r²SCAN run on rhombohedral Al₂SnO(BO₃)₂ (R32, rhombohedral) finished: electronic permittivity = 2.89, ionic permittivity = 7.65, refractive index = 1.70, birefringence = 0.134, reflectance below the gap = 0.067, electronic polarisability = 15.4 Å³ per formula unit
r²SCAN+rVV10 and r²SCAN run on TeSe2 (P21) finished: largest shear thickness coupling k2 = 30.2 %, largest clamped film e31f = 1.04 C/m², largest harvesting figure = 5.4 GPa
r²SCAN run on NASICON-type BaZr₄(PO₄)₆ finished: strongest infrared line = 985 cm-1, strongest infrared line's intensity = 11222 km/mol, total infrared intensity = 42197 km/mol, highest polar longitudinal frequency = 1236 cm-1
r²SCAN+U run on orthorhombic calcium chromite (Pmmn, orthorhombic), at 300 K finished: lattice thermal conductivity within one 100 nm grain (a) = 14 W/(m K), lattice thermal conductivity within one 100 nm grain (b) = 6.1 W/(m K), lattice thermal conductivity within one 100 nm grain (c) = 14 W/(m K)
r²SCAN+rVV10 run on orthorhombic rubidium silver niobium sulfide Rb₂AgNbS₄ (Fddd, orthorhombic) (remark: without LO-TO splitting) finished: top optical phonon = 443 cm-1
r²SCAN run on MgTe (F-43m), Te 3d core level, reference: NiTe2, in space group 164 finished: binding energy from the valence band top = 571.49 eV, binding energy shift = -1.13 eV, initial state part of the shift = -2.57 eV, screening part of the shift = 1.44 eV
r²SCAN+U and HSE06 run on monoclinic gallium aluminum chromium fluoride GaAlCrF₆ (C2, monoclinic) finished: largest shear thickness coupling k2 = 6.4 %, largest clamped film e31f = 0.52 C/m², largest harvesting figure = 2.6 GPa
r²SCAN run on kotoite-type trimagnesium diborate finished: electronic permittivity = 2.75, ionic permittivity = 4.35, refractive index = 1.66, birefringence = 0.019, reflectance below the gap = 0.061, electronic polarisability = 8.97 Å³ per formula unit; vs lab value: refractive index = 1.6537 (orthorhombic, at 589 nm, middle principal value)